r2SCAN predicts that TiIn2KCl6 [R3, No. 146] (-3% [1-100] uniaxial strain) has a density of states within about 0.2 eV of the Fermi level of 0.497 states/eV per atom, a spin polarisation near the Fermi level of 100 % and a largest spin moment on one atom of 0.910 μB.